ωB97M-V//r²SCAN+rVV10 gives the reaction O-H* + Hf(NEtMe)4 → O-Hf(NEtMe)3* + HNEtMe (Hf(NEtMe)4 = tetrakis(ethylmethylamido)hafnium) on non-crystalline HfO2 with 6.7 surface OH groups per square nanometer (cell footprint 1.19 nm²) (remark: not checked against measurements; crowded by its periodic images; one patch of a glass that a learned potential made) a reaction energy from the separated reactants to the separated products of -2.50 eV. rev-vdW-DF2//r²SCAN+rVV10 predicts that the reaction RuO4 → RuO3* + O* at a full inhibitor layer of 1-octanethiol (bound by OctSH → C8H17S* + ½ H2; 5.6 per nm²), less one molecule per cell, on clean TiN(100) (cell footprint 1.78 nm²) (remark: not checked against measurements; the reference layer relaxed to a lower form) has a reaction energy from the separated reactants to the adsorbed products of -4.05 eV. optB88-vdW//r²SCAN+rVV10 gives the reaction CCTBA → C12H9Co2O6* + H* (by C-H scission; CCTBA = dicobalt hexacarbonyl tert-butylacetylene) at a full inhibitor layer of butanethiol (bound by BuSH → C4H9S* + ½ H2; 5.7 per nm²), less one molecule per cell, on bare Ru(0001) (1.57 nm² cell) (remark: not checked against measurements) a reaction energy from the separated reactants to the adsorbed products of 1.44 eV. rev-vdW-DF2//r²SCAN+rVV10 predicts that the reaction Hf(MeCp)2Me2 → Hf(MeCp)2Me* + Me* (Hf(MeCp)2Me2 = dimethylbis(methylcyclopentadienyl)hafnium) at a full inhibitor layer of butanethiol (bound by BuSH → C4H9S* + ½ H2; 6.1 per nm²) on clean Cu(111) (cell footprint 1.48 nm²) (remark: not checked against measurements; a product has no bond to the surface, and might desorb; a surface atom is drawn up, over an unknown barrier) has a reaction energy from the separated reactants to the adsorbed products of 1.95 eV. RPBE//r²SCAN+rVV10 gives the reaction O-H* + Ti(NMe2)4 → O-Ti(NMe2)3* + HNMe2 (Ti(NMe2)4 = tetrakis(dimethylamido)titanium) on disordered RuO2 on Ru(0001) with an OH density of 3.8 nm⁻² (ruthenium native-oxide model) (cell footprint 1.57 nm²) (remark: not checked against measurements; its electronic state is in doubt; one patch of a glass that a learned potential made) a reaction energy from the separated reactants to the adsorbed products of -0.13 eV, a reaction energy from the separated reactants to the separated products of -0.46 eV and an E_des of the gaseous product of -0.33 eV. r²SCAN+rVV10 gives the reaction O-[C3H9Si]* + LaCp3 → O-La(C5H5)2* + [C3H9Si]C5H5 (LaCp3 = tris(cyclopentadienyl)lanthanum) at a full inhibitor layer of (dimethylamino)trimethylsilane (bound by SiMe3(NMe2) + H* → SiC3H9* + C2H7N; 2.8 per nm²) on non-crystalline SiO2 with 4.1 surface OH groups per square nanometer (cell footprint 1.45 nm²) (remark: not checked against measurements; one patch of a glass that a learned potential made; the slab has a lower form) a reaction energy from the separated reactants to the adsorbed products of 0.75 eV and a reaction energy from the separated reactants to the separated products of 0.68 eV. HSE06-D3(BJ)//r²SCAN+rVV10 with a ωB97M-V cluster correction predicts that the reaction Si-H* + MoCl5 → Si-MoCl4* + HCl on Si0.5Ge0.5(100)-2×1 surface with one hydrogen atom bonded to each end of every dimer (cell footprint 1.22 nm²) (remark: not checked against measurements; one random arrangement of the alloy) has a reaction energy from the separated reactants to the adsorbed products of -1.10 eV, a reaction energy from the separated reactants to the separated products of -0.80 eV and an E_des of the gaseous product of 0.30 eV. optB88-vdW//r²SCAN+rVV10 gives the reaction Mo(CO)6 → MoC6O6(NH2)* (in which the surface's Si-N bond parts, with what it took from the surface in brackets) on dimerized Si(100)-(2×1) slab bearing one NH2 per dimer along one side of the row and one H per dimer along the other (cell footprint 1.18 nm²) (remark: not checked against measurements) an annealed-surface reaction energy, separated reactants to adsorbed products of -0.27 eV.